Relaxed structures from a DFT study of the reaction Al(CH3)2Cl* → Al(CH3)2* + Cl* on Al/Ir-terminated IrAl(110) precovered with 7.8 Cl per nm²

They can include metastable forms and reference structures, such as a clean host or a free molecule. Learned potentials proposed many of the starting structures, and made any amorphous part.

A slab (Al32Cl8Ir32), relaxed in rev-vdW-DF2 with the first 32 atoms held:
72
Lattice="10.4141 0 0 -3.4714 9.8185 0 0 0 25" pbc="T T F"
Ir 0.868 1.227 6
Al 3.471 1.227 6
Ir 6.075 1.227 6
Al 8.678 1.227 6
Al 0 3.682 6
Ir 2.603 3.682 6
Al 5.207 3.682 6
Ir 7.81 3.682 6
Ir -0.868 6.136 6
Al 1.736 6.136 6
Ir 4.339 6.136 6
Al 6.943 6.136 6
Al -1.736 8.591 6
Ir 0.868 8.591 6
Al 3.471 8.591 6
Ir 6.075 8.591 6
Al 0 0 8.126
Ir 2.603 0 8.126
Al 5.207 0 8.126
Ir 7.81 0 8.126
Ir -0.868 2.455 8.126
Al 1.736 2.455 8.126
Ir 4.339 2.455 8.126
Al 6.943 2.455 8.126
Al -1.736 4.909 8.126
Ir 0.868 4.909 8.126
Al 3.471 4.909 8.126
Ir 6.075 4.909 8.126
Ir -2.603 7.364 8.126
Al 0 7.364 8.126
Ir 2.603 7.364 8.126
Al 5.207 7.364 8.126
Ir 0.865 1.237 10.21
Al 3.465 1.24 10.233
Ir 6.086 1.232 10.196
Ir 2.597 3.688 10.236
Al 5.206 3.669 10.242
Ir 7.823 3.678 10.232
Ir -0.857 6.121 10.243
Al 1.735 6.133 10.227
Ir 4.356 6.123 10.224
Al 6.951 6.135 10.244
Al -1.769 8.588 10.244
Ir 0.847 8.599 10.221
Al 3.482 8.59 10.207
Ir 6.07 8.583 10.204
Al 8.698 1.215 10.27
Al 0.003 3.669 10.291
Ir 2.501 0.051 12.194
Ir 6.182 4.808 12.209
Ir 2.631 7.363 12.16
Ir 7.668 7.435 12.241
Ir -0.774 2.338 12.297
Ir 4.418 2.366 12.252
Ir 0.912 4.943 12.307
Ir 4.25 9.809 12.252
Al 3.497 4.921 12.472
Al -0.013 7.356 12.457
Al 1.711 9.802 12.456
Al 6.973 2.42 12.624
Al 1.738 2.47 12.631
Al -1.695 4.885 12.599
Al 5.199 7.351 12.626
Al -3.441 9.805 13.054
Cl 4.979 5.412 14.328
Cl 0.32 8.966 14.271
Cl 3.225 2.585 14.429
Cl -1.944 6.431 14.371
Cl 4.259 8.66 14.449
Cl 8.44 2.83 14.458
Cl 1.126 5.19 14.674
Cl 0.331 0.084 15.196
